## Fe3NiP4 in Pmc21
DFT (r2SCAN) results
formation energy: -0.4 eV/atom

## NaMg2OsH5 in Cmc21
DFT (r2SCAN) results
volume: 13 Å³/atom

## F3Li2Na in P-3m1
DFT (r2SCAN) results
volume: 9 Å³/atom

## Ir2NiSi in I4/mcm
DFT (r2SCAN) results
formation energy: -0.4 eV/atom